Li2PbSiO4 (P3121); HSE06 hybrid DFT; calculated E_g 4.15 eV
Bi2Fe4O9 (Pbam); HSE06 hybrid DFT; calculated E_g 3.60 eV; vs observed: band gap = 2.1 eV (approximate value)